First-principles data

| crystal | system | functional | remark | result |
|---|---|---|---|---|
| iridium in place of an tantalum atom in amorphous Ir45Ta55 | mean value over the sites sampled | PBEsol on r2SCAN geometries | not checked against measurements; a learned potential made the glass; only 2 sites gave a value; sites were chosen for an easy hop of the host's atom | vacancy binding energy, Eb, with a neighbouring Ta vacancy (positive if attractive) -0.83 eV; energy barrier for hopping into an adjacent Ta vacancy 0.68 eV |
| silicon in place of an tantalum atom in amorphous Ta50N32O18 | mean value over the sites sampled | r2SCAN | not checked against measurements; a learned potential made the glass; some hops don't start from their lowest state; some hops differ from the host atom's; sites were chosen for an easy hop of the host's atom | vacancy binding energy, Eb, with a neighbouring Ta vacancy (positive if attractive) 0.72 eV; ΔEa vs Ta self-diffusion, vacancy hop (barrier difference − binding) -0.81 eV |
| lanthanum in place of an tantalum atom in amorphous Ta2N | mean value over the sites sampled | PBEsol on r2SCAN geometries | not checked against measurements; a learned potential made the glass; only 1 site gave a value; sites were chosen for an easy hop of the host's atom | vacancy binding energy, Eb, with a neighbouring Ta vacancy (positive if attractive) 2.66 eV |
| rhodium in place of an tantalum atom in amorphous Ta75Si25 | mean value over the sites sampled | RPBE on r2SCAN geometries | not checked against measurements; a learned potential made the glass; sites were chosen for an easy hop of the host's atom | vacancy binding energy, Eb, with a neighbouring Ta vacancy (positive if attractive) 0.07 eV; energy barrier for hopping into an adjacent Ta vacancy 0.94 eV; ΔEa vs Ta self-diffusion, vacancy hop (barrier difference − binding) 0.42 eV |